DFT results

[PET-OMAD-S (machine-learned potential)] CdZn4S5 (R3m): lowest zone-centre optic mode frequency (negative when imaginary) = 37.65 cm-1
[GGA-PBEsol] PtCo₃SiS₂ (R3̄m, #166): net spin moment = 0.4 μB per atom